Simulation summary

| Crystal | Case | Functional | Remark | Result |
|---|---|---|---|---|
| EtSH adsorbed on bare GaN(10-10) | coverage 1.01 per nm², reacted: split into C2H5S (on Ga) and H (on N), 1 S-H bond opened | r²SCAN+rVV10 | not checked against measurements; other products may be lower | energy change on reactive adsorption of the gas-phase molecule (negative if exothermic) -2.85 eV |
| the gas-phase oxidative addition Ir(acac)(CO)2 + H2 → IrH2(acac)(CO)2 | acac: acetylacetonate | PW6B95-D3(BJ)//ωB97X-D3(BJ) | the same calculation in ωB97M-V missed its lab check on transition metals' reaction enthalpies | enthalpy of reaction at 298 K 13.1 kJ mol⁻¹ |
| CH2CCH(a) → CH2C(a) + CH(a) on the cobalt (0001) surface | - | harmonic transition-state theory on rev-vdW-DF2 | this method missed its lab check on barriers | log10 of the rate constant of the forward reaction in s⁻¹ at 200 °C 2.3; log10 of the rate constant of the forward reaction in s⁻¹ at 300 °C 4.2; log10 of the rate constant of the forward reaction in s⁻¹ at 400 °C 5.5; log10 kb (s⁻¹ per site, unit coverages) at 300 °C 6.5 |
| thermal atomic layer deposition of CoSi from CoH(PF3)4, followed by Si2Cl6 and then H2, on the mixed Co/Si-terminated CoSi(100) surface | doses: 10 Pa for 2 s then 100 Pa for 10 s then 100 Pa for 10 s, with 5 s purges | a mean-field microkinetic model on optB88-vdW//rev-vdW-DF2 (worse than guessing on published processes) | this model missed its lab check; growth from the precursor alone may be false; self-limited growth, off the film's composition, with solid Co2P favoured | net number of Co atoms deposited per unit area per cycle at 400 °C 0.22 atoms/nm²; net number of Si atoms deposited per unit area per cycle at 400 °C 0.065 atoms/nm² |
| threefold-coordinated Ge with two O and one Ge neighbours and an unpaired dangling bond, near the GeO2/Ge(001) interface (model 2) | 1.1 Å into the amorphous GeO2 from interface 1, total charge 0, reaction: Ge• + HF → Ge-F + H | LC-ωPBE + transition-state theory with a kT/h prefactor | one path at one site in one model; a route with other bond changes is lower; an end point may not be fully relaxed; more than one step, with one saddle converged; not checked against measurements | log10(k_rev/s⁻¹) with zero-point energy correction at 125 °C -1.2; log10(k_rev/s⁻¹) with zero-point energy correction at 400 °C 4.8 |
| amorphous Si2N2O network | reaction Si-N + HF → Si-F + H-N of one molecule with one Si-N bond, one representative bond, d(Si–N) = 1.75 Å, forming ∠Si–N–Si = 109° and 121°, attacked Si bound to 4 N, leaving N to 3 Si | r²SCAN+rVV10 | this method missed its lab check on reaction energies; a learned potential made the glass; the attacked bond doesn't fully break | energy of the product minus that of the free molecule plus the empty glass 0.14 eV |
| AlN(10-10), with one F on each top Al and one H on each top N, after replacing 4.3 N per nm² by 3 F each | reaction N(surface) + 3 HF(g) → 3 F(surface) + NH3(g), 0.93 nm² supercell | rev-vdW-DF2//r²SCAN+rVV10 | not checked against measurements; a rebuilt layer, which a real surface needn't reach | average reaction energy from zero to this coverage -2.66 eV; avg. reaction energy, initial coverage 3.2 nm⁻², final coverage as stated -3.41 eV |
| single interstitial Pd atom in a-Ti37Al27C36 | largest-void insertion with ionic relaxation, mean of the per-site values | RPBE on r²SCAN geometries | the same calculation in r2SCAN missed its lab check; a learned potential made the glass; single hops understate the barrier to diffusion | lowest barrier for a single hop 0.65 eV; transition-state solution energy for the easiest hop, relative to bulk palladium -0.24 eV |
| the reaction Ir(CH3CH(CH2)CH3)F5* → IrF5* + CH3CH(CH2)CH3* on Al/Ir-terminated IrAl(110) | - | rev-vdW-DF2 | this method missed its lab check; a bond is so stretched that an adsorbate may be little more than its pieces; the barrier may be far too high, as the path may not begin at the reactant's lowest pose; only an estimate, as no saddle converged | forward barrier Ea,fwd, referenced to the adsorbed reactant 0.60 eV |
| gallium(III) phosphide | Mo incorporated on the Ga sublattice, q = +1, 2 unpaired spins | HSE | from a small supercell, whose images affect the defect strongly | onsite force constant Φii of the molybdenum atom along any direction 16.4 eV/Å² |
| elementary step H2* → 2H* on Rh(111) in the presence of 1.3 acac* per nm² | 1.57 nm² cell, acac: acetylacetonate | rev-vdW-DF2 | - | d(H–H) at the saddle point for the bond being cleaved 1.18 Å; modulus of the imaginary harmonic frequency of the transition structure on a rigid slab 704 cm^-1; net Bader charge of the adsorbate at the transition state 0.00 e |
| wurtzite GaN with Sc on 25% of the cation sites | (0001) film at 0% biaxial strain, one quasi-random Ga36Sc12N48 cell, single domain | r²SCAN | the same calculation in r2SCAN+rVV10 missed its lab check | substrate-clamped piezoelectric constant d33,f in the out-of-plane direction 5.31 pm/V |